DFT results

Within rev-vdW-DF2, the surface reaction Al(CH3CH(CH2)CH3)2Cl(ads) → Al(CH3CH(CH2)CH3)2(ads) + Cl(ads) on NiAl(100) with Al termination is found to have a Al-Cl distance in the transition state (breaking bond) of 3.30 Å, a magnitude of the transition state's imaginary frequency (rigid slab) of 51 cm-1 and a zero-point correction to the forward barrier of -0.01 eV.